Computed values

trigonal TlSb₂O₆ (space group P-31m) (element: Tl) was studied in r²SCAN, with a core hole, where its mean E_B(Tl 4f7/2) with the core hole included equals 116.01 eV and its range of Tl 4f7/2 core-level binding energies across sites equals 0.00 eV.